Simulation summary

bare Ru(0001), band of the symmetric Ru-C stretch of CH3 bonded to three Ru (one mode per cell) at the reacting site after the step GaMe3 → GaMe2* + Me*, 1.0 nm² cell by r2SCAN+rVV10 (remark: not checked against measurements; the product may have lower forms) => infrared intensity per cell for polarization perpendicular to the surface 0.2 km/mol
hydroxylated α-Al<sub>2</sub>O<sub>3</sub>(0001) surface with 15.3 bridging OH groups per nm², band of the rock of CH3 bonded to C (mixed with the bend of OH bonded to two Al; 5 modes per cell) at the reacting site after the step Ru(dmbd)(CO)3 → Ru(dmbd)(CO)2* + CO (dmbd = 2,3-dimethylbutadiene), 1.4 nm² supercell by DFT-PBEsol (remark: not checked against measurements; the product may have lower forms) => infrared intensity per cell for polarization perpendicular to the surface 21 km/mol
alpha-cristobalite SiO<sub>2</sub> (101) surface carrying 4.9 × 10¹⁴ single silanols/cm², band of the skeletal bend at CH bonded to two C (mixed with the C-C stretch of CH bonded to two C; skeletal bend at C bonded to two C and Si; the higher in wavenumber of 2 such; one mode per cell) at the reacting site after the step O-H* + SiPh(OMe)3 → O-SiPh(OMe)2* + MeOH, 1.6 nm² supercell by rev-vdW-DF2 (remark: not checked against measurements; the product may have lower forms) => infrared intensity per cell for polarization perpendicular to the surface 0.6 km/mol
a-InGaZnO<sub>4</sub> (6.9 OH/nm²), band of the O-Zn stretch of Zn bonded to two O (mixed with the In-O stretch of O bonded to Ga, In and Zn; one mode per cell) at the reacting site after the step O-H* + O-ZnEt* → (O)2Zn* + C2H6 (earlier: ZnEt2 binds at O-H and loses Et as C2H6), 1.2 nm² supercell by DFT-PBEsol (remark: not checked against measurements; one small patch, and a learned potential made the glass; the product may have lower forms) => infrared intensity per cell for polarization perpendicular to the surface 25 km/mol
ZB ZnS(110) at a coverage of 1 H<sub>2</sub>S per top-layer Zn (2/3 as H<sub>2</sub>S*, 1/3 as SH* + H*), band of the wag of SH2 bonded to Zn (mixed with the rock of SH2 bonded to Zn; the lower in wavenumber of 2 such; one mode per cell) at the reacting site after the step S-H* + SiMe3(NMe2) → S-SiMe3* + HNMe2, 1.2 nm² supercell by rev-vdW-DF2 (remark: not checked against measurements; the product may have lower forms) => infrared intensity per cell for polarization perpendicular to the surface 0.2 km/mol
adsorbate-free Rh(111), band of the W-Cl stretch of Cl bonded to Rh and W (mixed with the Rh-Cl stretch of Cl bonded to Rh and W; one mode per cell) at the reacting site after the step WCl5 → WCl4* + Cl*, 1.0 nm² supercell by r2SCAN+rVV10 (remark: not checked against measurements; the product may have lower forms) => infrared intensity per cell for polarization perpendicular to the surface 0.9 km/mol
β-Si3N4(0001) with 6.0 NH2 and 6.0 NH per nm², band of the symmetric N-H stretch of NH2 bonded to Hf (2 modes per cell) at the reacting site after the step N-Hf(NH2)(NMe2)2* + NH3 → N-Hf(NH2)2(NMe2)* + HNMe2 (earlier: Hf(NMe2)4 binds at N-H and loses NMe2 as HNMe2, then NH3 replaces the grafted group's NMe2 with NH2, releasing HNMe2), 1.5 nm² cell by rev-vdW-DF2 (remark: not checked against measurements; the product may have lower forms) => infrared intensity per cell for polarization perpendicular to the surface 1.0 km/mol
H-passivated Si(100)-2×1 surface made up of H–Si–Si–H dimers, band of the symmetric Ru-C stretch of CH bonded to two C and Ru (mixed with the motion of the slab's own bonds; one mode per cell) at the reacting site after the step Si-H* + Ru(EtCp)(dmpd) → Si-Ru(EtCp)* + Hdmpd (dmpd = 2,4-dimethylpentadienyl), 1.2 nm² supercell by DFT-PBEsol (remark: not checked against measurements; the product may have lower forms; less sure, as it couples to atoms that were held) => infrared intensity per cell for polarization perpendicular to the surface 3.1 km/mol
monoclinic HfO<sub>2</sub>(001) surface after amination, with 3.8 bridging NH<sub>2</sub> per nm² and 3.8 bridging OH per nm², band of the rock of CH3 bonded to Si (the highest in wavenumber of 3 such; 3 modes per cell) at the reacting site after the step N-H* + SiMe3(NMe2) → N-SiMe3* + HNMe2, 1.1 nm² supercell by r2SCAN+rVV10 (remark: not checked against measurements; the product may have lower forms) => infrared intensity per cell for polarization perpendicular to the surface 140 km/mol
adsorbate-free Mo(110), band of the wag of H bonded to Mo and Si (one mode per cell) at the reacting site after the step SiH4 → SiH3* + H*, 1.1 nm² supercell by rev-vdW-DF2 (remark: not checked against measurements; the product may have lower forms) => infrared intensity per cell for polarization perpendicular to the surface 0.0 km/mol
otherwise hydrogen-covered germanium (110) face, band of the symmetric P-H stretch of PH2 bonded to Ge (one mode per cell) at the reacting site after the step PH3(g) → PH2* + H* (at two bonded surface atoms (bare Ge and bare Ge)), 1.4 nm² supercell by r2SCAN+rVV10 (remark: not checked against measurements; the product may have lower forms) => infrared intensity per cell for polarization perpendicular to the surface 0.1 km/mol
adsorbate-free Cu(100), band of the rock of CH3 bonded to N (the 2nd highest in wavenumber of 4 such; one mode per cell) at the reacting site after the step SiMe3(NMe2) → SiMe3* + NMe2*, 1.0 nm² supercell by DFT-PBEsol (remark: not checked against measurements; the product may have lower forms) => infrared intensity per cell for polarization perpendicular to the surface 0.0 km/mol
saturated GaN(10-10) with one Ga–NH<sub>2</sub> bond per topmost Ga and one N–H bond per topmost N, band of the rock of NH2 bonded to Ga (one mode per cell) at the reacting site after the step N-H* + SiMe3(NMe2) → N-SiMe3* + HNMe2, 1.0 nm² supercell by r2SCAN+rVV10 (remark: not checked against measurements; the product may have lower forms) => infrared intensity per cell for polarization perpendicular to the surface 0.6 km/mol
adsorbate-free Ir(111), band of the wag of CH2 bonded to C and Ir (mixed with the rock of CH3 bonded to C; one mode per cell) at the reacting site before the step ZnEt* → Zn* + Et* (earlier: ZnEt2 dissociates at its bond to Et), 1.0 nm² supercell by rev-vdW-DF2 (remark: not checked against measurements) => infrared intensity per cell for polarization perpendicular to the surface 8.3 km/mol